Computed values

Hf at the coincidence interface of Cu(111) with Ta-terminated trigonal Ta2N(0001), one solute atom per 0.72 nm², matched at 13:9 surface cells, rotated by 13.9°, Ta2N strained by -1.2% and -1.2% by r²SCAN (remark: not checked against measurements; an idealized interface, with no sites tried inside the Ta2N; the conductor would break within itself first) -> surface segregation energy, substitutional solute in bulk Cu to the Cu fracture surface, negative if bound -0.23 eV
Zn solute at the Σ13 (510)/[001] symmetrical tilt grain boundary of fcc Cu, one solute atom per 0.98 nm² by r²SCAN (remark: not checked against measurements) -> energy change on moving the solute from a substitutional site in bulk Cu to the free-surface site where cleavage leaves it -0.27 eV